First-principles data

Y2Sc2Te3Se2S2 (space group P-1) was studied in r2SCAN, where its density equals 4.80 g/cm³, its energy above competing phases equals 68 meV/atom and its cohesive energy equals 4.84 eV/atom.
cubic GdNi₂O₄ (space group Fd-3m, no. 227) was studied in r2SCAN, where its magnetic moment equals 1.43 μB per atom.
Na3WSb3Te2O18 (space group P321) was studied in r2SCAN+rVV10, where its magnetic moment equals 0.00 μB per atom.
trigonal Sc₈O₇ (space group P-3m1, no. 164) was studied in r2SCAN, where its magnetic moment equals 0.00 μB per atom.
Within Boltzmann equation in PET-OMat, on a structure that the potential relaxed and DFT didn't, cubic BeCr₂O₄ (space group Fd-3m, no. 227) (temperature: 300) is found to have a mean width of the phonons, as a share of their frequency, at 300 K by the Boltzmann equation in a learned potential of 0.53 %, a share of the lattice thermal conductivity that is tunnelling between modes at 300 K by the Boltzmann equation in a learned potential of 2.11 %, a share of the heat-carrying phonons' scattering that is by four-phonon collisions at 300 K by the Boltzmann equation in a learned potential of 3.3 % and a free path beyond which half of the heat is carried at 300 K by the Boltzmann equation in a learned potential of 64.6 nm.
tetragonal Ag₂BeGeSe₄ (space group I-4, no. 82) (carriers: electrons) was studied in full matrix elements in PBEsol, on HSE06's bands, where its electron mobility from full matrix elements equals 820 cm²/(V s).
cubic Lu₃Al₂B₃O₁₂ (space group Ia-3d, no. 230) was studied in r2SCAN, where its volume equals 9.0 Å³ per atom.
orthorhombic Cr₄AlB₄ (space group Immm, no. 71) was studied in r2SCAN, where its shear modulus equals 215 GPa and its Young's modulus equals 499 GPa.
Within PBEsol, with HSE06's band energies, cubic K₂Sn₂O₃ (space group I2₁3, no. 199) (carriers: holes) is found to have a hole mobility from full matrix elements, along the best axis of 210 cm²/(V s), a weighted hole mobility, the mobility times the density-of-states mass to the power 3/2 of 27 cm²/(V s), a momentum relaxation time of holes of 32 fs, a size of the Seebeck coefficient with 10¹⁸ holes per cm³, by that model of 280 μV/K, an acoustic phonons' share of the holes' resistance, to the nearest 5% of 0.00 % and a holes' density-of-states mass on HSE06's bands of 0.25 mₑ.
Within r2SCAN+U, Cu2PdO3 (space group Cccm) is found to have an energy above competing phases of -2 meV/atom.
cubic Sn₄Ge₃Si (space group P-43m, no. 215) was studied in r2SCAN, where its formation energy equals 0.06 eV per atom.
Within r2SCAN, hexagonal ScNbN₂ (space group P6₃/mmc, no. 194) is found to have a magnetic moment of 0.00 μB per atom.
Within r2SCAN+D4, monoclinic NbSe₂I₂ (space group C2/m, no. 12) is found to have a formation energy of -0.68 eV per atom.
Within r2SCAN, from the Fermi surface, monoclinic SbTe₄ (space group C2/m, no. 12) is found to have a mean plasma frequency in r2SCAN of 4.69 eV.
Within the bands' velocities (r2SCAN, with PBEsol's spin-orbit correction), rhombohedral Sn₂SbAs (space group R-3m, no. 166) (spin-orbit: if heavy) is found to have a plasma energy in r2SCAN, with any correction for spin-orbit coupling of 8.18 eV.
rock-salt BaSe was studied in HSE06, where its theoretical least direct gap equals 3.04 eV. Experimentally, it has a smallest direct gap of 3.66 eV (NaCl type, single crystal, 2 K, direct gap at X point).
Within r2SCAN+rVV10, orthorhombic KInSb₄ (space group Fdd2, no. 43) is found to have a formation energy of -0.22 eV per atom.
Within r2SCAN, tetragonal Ti₅C₄H (space group I4/m, no. 87) is found to have a bulk modulus of 218 GPa.
trigonal Ca₄Ta₂O₉ (space group P-3c1, no. 165) was studied in r2SCAN, where its lattice thermal conductivity in its best direction at 300 K by the Boltzmann equation in r2SCAN equals 5.08 W/(m K) and its ratio of the lattice thermal conductivity to the linear expansion at 300 K in r2SCAN equals 0.60 MW/m.
rock-salt HfN (compare: structure) was studied in RPBE against the same structure relaxed again, where its energy in RPBE above the lower structure in its try's report equals 24 meV per atom.
Cs2Ag2Cu2TaVTe8 (space group P21) was studied in r2SCAN+rVV10, where its theoretical band gap equals 0.79 eV.
Within r2SCAN, LuRuSi3 (space group Cmmm) is found to have a volume of 17.3 Å³ per atom.
Within Boltzmann equation in r2SCAN, with Pb's mass set to 118.7, cubic TiPdPb (space group F-43m, no. 216) (temperature: 300, mass of: Pb, mass: 118.7) is found to have a share of the lattice thermal conductivity that is tunnelling between modes at 300 K by the Boltzmann equation in r2SCAN, with one element's mass changed of 1.00 %, a share of the heat-carrying phonons' scattering that is by four-phonon collisions at 300 K by the Boltzmann equation in r2SCAN, with one element's mass changed of 9.0 %, a free path beyond which half of the heat is carried at 300 K by the Boltzmann equation in r2SCAN, with one element's mass changed of 71.1 nm, a lattice thermal conductivity along a at 300 K by the Boltzmann equation in r2SCAN, with one element's mass changed of 9.99 W/(m K), a lattice thermal conductivity along b at 300 K by the Boltzmann equation in r2SCAN, with one element's mass changed of 9.99 W/(m K) and a lattice thermal conductivity along c at 300 K by the Boltzmann equation in r2SCAN, with one element's mass changed of 9.99 W/(m K).
Within r2SCAN, KBeHCl2 (space group Pnma) is found to have a magnetic moment of 0.00 μB per atom.
monoclinic BiB₃O₆ (space group P2₁, no. 4) (non-spin-polarized) was studied in r2SCAN, where its density equals 6.31 g/cm³ and its cohesive energy equals 6.08 eV/atom. Measurements on BiB3O6 (C2) find a density of 4.896 g/cm³.
A (001)-oriented surface of monoclinic Sr₃Ge₂P₂ (space group P2₁/m, no. 11) was studied in r2SCAN+rVV10, where its work function equals 2.41 eV.
Within r2SCAN, orthorhombic TlCuCd₂Sb₂Se₂S₄ (space group Pmn2₁, no. 31) is found to have a density of 4.66 g/cm³, an energy above competing phases of 125 meV/atom and a cohesive energy of 2.89 eV/atom.
Within r2SCAN, high-temperature BaGeO₃ is found to have a theoretical least direct gap of 4.47 eV.
Within strained cells' stresses (r2SCAN), cubic ThCoBi (space group F-43m, no. 216) (temperature: 900, bands: hse06, carriers: holes, doping: 19) is found to have a longitudinal modulus, as AMSET was given it of 173 GPa.
A (101)-oriented surface of tetragonal Tc₅Si₃ (space group I4/mcm, no. 140) was studied in PBEsol, where its surface energy equals 2.29 J/m².
cubic PdAu₃Be₄ (space group Im-3m, no. 229) was studied in r2SCAN, where its volume equals 12.4 Å³ per atom.
Within r2SCAN+rVV10, rhombohedral La₃Mg₂P₂S₂ (space group R-3m, no. 166) is found to have a least plasma energy over polarisations of 0.97 eV, a ratio of the second-greatest to the greatest of the three principal plasma energies of 1, a share of sunlight that a flat surface absorbs of 51 %, a transmittance of daylight through a film 200 nm thick of 5 %, a plasmonic quality −ε1/ε2 at 555 nm of 0.00 and a reflectance at 555 nm of 12 %.